Relaxed structures from a DFT study of the reaction Rh(EtCp)(cod)* + O* → Rh(cyclo[CH2CH2CHCHCH2CHCHCH])(EtCp)* + OH* on Rh(211) precovered with 7.9 O per nm²

They can include metastable forms and reference structures, such as a clean host or a free molecule. Learned potentials proposed many of the starting structures, and made any amorphous part.

A slab (O14Rh120), relaxed in rev-vdW-DF2 with the first 60 atoms held:
134
Lattice="13.4753 0 0 -2.6951 13.2031 0 0 0 30" pbc="T T F"
Rh 6.738 0 6
Rh -0.27 1.32 6
Rh 6.199 2.641 6
Rh -0.808 3.961 6
Rh 5.66 5.281 6
Rh -1.347 6.601 6
Rh 5.121 7.922 6
Rh -1.887 9.242 6
Rh 4.582 10.562 6
Rh -2.426 11.883 6
Rh 2.156 0.44 6.778
Rh 8.624 1.76 6.778
Rh 1.617 3.081 6.778
Rh 8.085 4.401 6.778
Rh 1.078 5.721 6.778
Rh 7.546 7.042 6.778
Rh 0.539 8.362 6.778
Rh 7.007 9.682 6.778
Rh 0 11.002 6.778
Rh 6.468 12.323 6.778
Rh 11.05 0.88 7.556
Rh 4.043 2.2 7.556
Rh 10.511 3.521 7.556
Rh 3.504 4.841 7.556
Rh 9.972 6.161 7.556
Rh 2.965 7.482 7.556
Rh 9.433 8.802 7.556
Rh 2.426 10.122 7.556
Rh 8.894 11.443 7.556
Rh 1.887 12.763 7.556
Rh 0 0 8.334
Rh 6.468 1.32 8.334
Rh -0.539 2.641 8.334
Rh 5.929 3.961 8.334
Rh -1.078 5.281 8.334
Rh 5.39 6.601 8.334
Rh -1.617 7.922 8.334
Rh 4.851 9.242 8.334
Rh -2.156 10.562 8.334
Rh 4.312 11.883 8.334
Rh 8.894 0.44 9.112
Rh 1.887 1.76 9.112
Rh 8.355 3.081 9.112
Rh 1.347 4.401 9.112
Rh 7.816 5.721 9.112
Rh 0.808 7.042 9.112
Rh 7.277 8.362 9.112
Rh 0.27 9.682 9.112
Rh 6.738 11.002 9.112
Rh -0.269 12.323 9.112
Rh 4.312 0.88 9.89
Rh 10.78 2.2 9.89
Rh 3.773 3.521 9.89
Rh 10.241 4.841 9.89
Rh 3.234 6.161 9.89
Rh 9.702 7.482 9.89
Rh 2.695 8.802 9.89
Rh 9.163 10.122 9.89
Rh 2.156 11.443 9.89
Rh 8.624 12.763 9.89
Rh 13.203 1.311 10.629
Rh 5.658 5.285 10.613
Rh 12.113 6.581 10.649
Rh 5.104 7.947 10.626
Rh 11.58 9.246 10.644
Rh -2.423 11.883 10.645
Rh 6.719 0.008 10.686
Rh 6.173 2.646 10.671
Rh 12.661 3.958 10.652
Rh 4.557 10.56 10.665
Rh 8.577 1.76 11.423
Rh 1.608 3.083 11.435
Rh 8.05 4.397 11.434
Rh 1.071 5.725 11.409
Rh 7.552 7.054 11.402
Rh 0.514 8.339 11.414
Rh 6.979 9.68 11.398
Rh -0.007 10.991 11.397
Rh 6.456 12.316 11.407
Rh 2.142 0.43 11.468
Rh 11.047 0.894 12.167
Rh 4.031 2.202 12.191
Rh 10.523 3.525 12.162
Rh 3.508 4.849 12.203
Rh 9.969 6.15 12.178
Rh 2.96 7.456 12.176
Rh 9.436 8.788 12.169
Rh 2.374 10.103 12.185
Rh 8.873 11.438 12.197
Rh 1.886 12.75 12.171
Rh 5.458 6.658 12.851
Rh 11.796 7.881 12.935
Rh 13.455 0.02 12.995
Rh 12.936 2.609 13.003
Rh 5.943 4.064 13.042
Rh 11.237 10.541 12.969
Rh 4.266 11.958 13.029
Rh 6.47 1.378 13.144
Rh 12.339 5.231 13.094
Rh 4.795 9.193 13.167
Rh 8.933 0.442 13.695
Rh 8.364 3.076 13.747
Rh 1.342 4.375 13.738
Rh 7.822 5.798 13.74
Rh 1.803 1.752 13.78
Rh 0.708 6.983 13.823
Rh 7.27 8.364 13.769
Rh 0.18 9.592 13.797
Rh 6.766 11.064 13.847
Rh -0.378 12.263 13.811
Rh 8.637 12.812 14.421
Rh 10.834 2.138 14.462
Rh 10.223 4.816 14.549
O 4.883 10.761 14.456
Rh 2.143 11.331 14.451
Rh 3.7 6.251 14.634
Rh 2.541 8.71 14.573
Rh 9.158 10.217 14.55
Rh 4.258 0.652 14.694
O -0.059 5.388 14.744
Rh 9.81 7.515 14.656
O -1.269 10.69 14.658
O 5.281 4.767 14.829
Rh 4.12 3.209 14.858
O 4.332 8.092 14.897
O 5.736 1.891 14.96
O 2.739 4.601 15.136
O 7.329 9.689 15.215
O 0.759 8.38 15.276
O 9.502 3.161 15.424
O 8.882 6.008 15.422
O 2.785 1.875 15.47
O 0.806 12.278 15.484
O 10.199 9.05 15.62
